Simulation summary

Ga₈Ge (space group Fmmm), (010) facet, outermost layer 3 Ga, subsurface Ga₂Ge | DFT (r2SCAN) | change in distance of the outermost Ga atoms from the slab midplane on relaxation -0.02 Å
TbAl₂Si₂ (space group P3̄m1), (101̄0) facet, outermost layer a half layer of Tb, subsurface AlSi | DFT (r2SCAN) | change in distance of the outermost Tb atoms from the slab midplane on relaxation -0.28 Å
tetragonal ytterbium dicarbide, (101) facet, outermost layer a half layer of Yb, subsurface C | DFT (r2SCAN) | change in distance of the outermost Yb atoms from the slab midplane on relaxation -0.31 Å
melilite-type Dy₂Be₂GeO₇, (100) facet, outermost layer O, subsurface Dy | DFT (r2SCAN) | change in distance of the outermost O atoms from the slab midplane on relaxation 0.12 Å
A15 V₃Ir, (110) facet, outermost layer a half layer of V, subsurface V and Ir | DFT (r2SCAN) | change in distance of the outermost V atoms from the slab midplane on relaxation -0.19 Å
C₆H₈MnO₄ (space group C2/c), (311̄) facet, outermost layer H (out of HCO), subsurface O (out of H₂O), H, H (out of HC), C (out of HC), 2 H (out of H₂O), C, H, CO (out of HCO) and MnHC₂ | r2SCAN+rVV10 | change in distance of the outermost H atoms from the slab midplane on relaxation 0.13 Å
CrNiB₃ (space group Cmcm), (010) facet, outermost layer Ni, subsurface B | DFT (r2SCAN) | change in distance of the outermost Ni atoms from the slab midplane on relaxation -0.14 Å
strontium cobalt tungstate (Sr₂CoWO₆) (space group P1̄), (11̄0) facet, outermost layer a half layer of Co, subsurface SrO₂ | r2SCAN+U | change in distance of the outermost Co atoms from the slab midplane on relaxation -0.56 Å
CaZn2Si2 (space group I4/mmm), (101) surface, ending in half a plane of Ca over Zn | DFT (r2SCAN) | change in distance of the outermost Ca atoms from the slab midplane on relaxation -0.34 Å
half-Heusler TiRhSb, (100) facet, outermost layer a half layer of Rh, subsurface TiSb | DFT (r2SCAN) | change in distance of the outermost Rh atoms from the slab midplane on relaxation -0.36 Å
KNbPdTe₃ (space group P2₁/m), (101̄) facet, outermost layer PdTe, subsurface Te | r2SCAN+rVV10 | change in distance of the outermost Te atoms from the slab midplane on relaxation -0.01 Å | change in distance of the outermost Pd atoms from the slab midplane on relaxation -0.38 Å
Ag₂PdIrF₈ (space group P1̄), (110) facet, outermost layer F, subsurface F, F and AgF | DFT (r2SCAN) | change in distance of the outermost F atoms from the slab midplane on relaxation -0.01 Å
GdAl (space group Cmcm), (100) facet, outermost layer Gd, subsurface 2 Al | DFT (r2SCAN) | change in distance of the outermost Gd atoms from the slab midplane on relaxation -0.05 Å
orthorhombic MnCoSi (space group Pnma), (001) surface, ending in Mn over Si | DFT (r2SCAN) | change in distance of the outermost Mn atoms from the slab midplane on relaxation -0.16 Å
Hf₅S₈ (space group R3̄m), (0001) facet, outermost layer a half layer of Hf, subsurface 4 S | DFT (r2SCAN) | change in distance of the outermost Hf atoms from the slab midplane on relaxation -0.53 Å
CaPdSn₂ (space group Cmcm), (001) facet, outermost layer Sn, subsurface CaPd | DFT (r2SCAN) | change in distance of the outermost Sn atoms from the slab midplane on relaxation -0.15 Å
ZrNb2C2 (space group Immm), (001) surface, ending in half a plane of Zr over C | DFT (r2SCAN) | change in distance of the outermost Zr atoms from the slab midplane on relaxation -0.19 Å
CrSbSe3 (space group Pnma), (001) surface, ending in Se over Sb | r2SCAN+rVV10 | change in distance of the outermost Se atoms from the slab midplane on relaxation 0.07 Å
BaCuP₂O₇ (space group P1̄), (010) facet, outermost layer 2 O, subsurface Cu | DFT (r2SCAN) | change in distance of the outermost O atoms from the slab midplane on relaxation -0.05 Å
Zr₂N (space group P4₂/mnm), (100) facet, outermost layer Zr, subsurface N | DFT (r2SCAN) | change in distance of the outermost Zr atoms from the slab midplane on relaxation -0.23 Å
A15 V₃Ge, (100) facet, outermost layer a half layer of V, subsurface V₂Ge | DFT (r2SCAN) | change in distance of the outermost V atoms from the slab midplane on relaxation -0.03 Å
sodium azide (NaN₃) (space group R3̄m), (112̄0) facet, outermost layer NaN₃, subsurface NaN₃ | DFT (r2SCAN) | change in distance of the outermost N atoms from the slab midplane on relaxation -0.05 Å | change in distance of the outermost Na atoms from the slab midplane on relaxation -0.20 Å
tripotassium phosphide (K₃P) (space group P6₃/mmc), (101̄1) facet, outermost layer K, subsurface 2 K | r2SCAN+rVV10 | change in distance of the outermost K atoms from the slab midplane on relaxation -0.18 Å
YRuSi (space group Pnma), (100) facet, outermost layer Si, subsurface Ru | DFT (r2SCAN) | change in distance of the outermost Si atoms from the slab midplane on relaxation 0.00 Å
Ag₂P₂O₇ (space group C2/m), (111̄) facet, outermost layer O, subsurface O | DFT (r2SCAN) | change in distance of the outermost O atoms from the slab midplane on relaxation -0.65 Å
SrPtGe₃ (space group I4mm), (100) facet, outermost layer SrPtGe₃, subsurface SrPtGe₃ | DFT (r2SCAN) | change in distance of the outermost Pt atoms from the slab midplane on relaxation -0.25 Å | change in distance of the outermost Sr atoms from the slab midplane on relaxation -0.07 Å
BaTi2As2O (space group P4/mmm), (001) surface, ending in half a plane of Ba over As | DFT (r2SCAN) | change in distance of the outermost Ba atoms from the slab midplane on relaxation -0.57 Å
Y3Au (space group Pnma), (001) surface, ending in Au over Y | DFT (r2SCAN) | change in distance of the outermost Au atoms from the slab midplane on relaxation -0.56 Å
Bi2Te3-type indium sesquitelluride, (101̄4) facet, outermost layer In, subsurface Te | r2SCAN+rVV10 | change in distance of the outermost In atoms from the slab midplane on relaxation -0.94 Å
BaCdS2 (space group Pnma), (001) surface, ending in S over Cd | r2SCAN+rVV10 | change in distance of the outermost S atoms from the slab midplane on relaxation -0.10 Å
Bi₃SeS₃ (space group P2₁/m), (100) facet, outermost layer Bi, subsurface 2 S | r2SCAN+rVV10 | change in distance of the outermost Bi atoms from the slab midplane on relaxation 0.10 Å
ω-hafnium metal, (101̄0) facet, outermost layer Hf, subsurface Hf | DFT (r2SCAN) | change in distance of the outermost Hf atoms from the slab midplane on relaxation -0.04 Å